Compound & Space group & System & Method & Remark & Result \\
\hline
Ti2CoNi & I4/mmm & - & hybrid DFT (HSE06) & - & calculated band gap 0.00 eV \\
triclinic C$_{10}$H$_6$Br$_2$N$_2$O$_4$ & P$\bar{1}$ & - & HSE06+D3 & - & average volume per atom 12.7 Å³ per atom \\
cubic Cu-Mg compound Cu$_3$Mg & Pm$\bar{3}$m & - & hybrid DFT (HSE06) & - & D(E) averaged from about 0.2 eV below to about 0.2 eV above E$_F$ 0.243 states/eV per atom \\
tetragonal Ag$_2$F$_3$ (silver fluoride) & P4/mmm & - & hybrid DFT (HSE06) & doubtful: the run may have ended in a false, metastable or unconverged electronic or spin state & calculated band gap 0.00 eV \\
rhombohedral BeCu$_4$S$_5$ (beryllium copper sulfide) & R3m & -1% biaxial strain in the (11-20) plane & DFT-PBEsol & - & average volume per atom 16.2 Å³ per atom \\
CuGaTe2 & Pm & +1.6% biaxial strain in the (001) plane, other dimensions held & r2SCAN+D3(BJ) & - & strain-induced change in total energy 3.602 meV per atom; mean in-plane stress σ$_∥$ (positive = tensile) 1.464 GPa \\
orthorhombic Ag$_3$PSe$_4$ & Pmn2$_1$ & -1.5% biaxial strain in the (001) plane & DFT (r2SCAN) & - & m$_e$* 0.18 m_e \\
hexagonal PbCdSe$_2$ (lead cadmium selenide) & P6$_3$mc & -3% uniaxial strain along [11-20] & DFT (LDA) & - & average volume per atom 28.6 Å³ per atom \\
TiVCrN3 & P3m1 & - & SCAN & - & D(E) averaged from about 0.2 eV below to about 0.2 eV above E$_F$ 0.434 states/eV per atom; spin polarization near E$_F$ 30.73 %; maximum spin magnetic moment on a single atom 2.699 μB \\
monoclinic NaZrPO$_5$ & C2/c & +2.4% biaxial strain in the (001) plane & DFT (r2SCAN) & - & a-axis lattice constant 7.102 Å; unit cell dimension b 8.949 Å; lattice constant c 7.436 Å; D$_{calc}$ 3.546 g/cc; avg. NN distance r$_{NN}$ 1.743 Å; smallest first-neighbour distance of phosphorus 1.543 Å \\
monoclinic Pd-Ni compound Pd$_3$Ni$_2$ & C2/c & spins ferromagnetic & DFT (r2SCAN) & - & a-axis lattice constant 4.635 Å; unit cell dimension b 13.24 Å; lattice constant c 4.671 Å; D$_{calc}$ 10.78 g/cc; avg. NN distance r$_{NN}$ 2.578 Å; interaxial angle β in the conventional cell 110.1 degrees \\
Bi2S2Se & Immm & - & DFT (r2SCAN) & - & formation energy -0.37 eV/atom \\